DFT results

- trigonal Mg3Ta6O11 (magnesium tantalum oxide) (P-3m1), (0001)-oriented surface, terminated by Mg over 3 O, from the bulk band edges: r²SCAN ionization potential (IP) 3.24 eV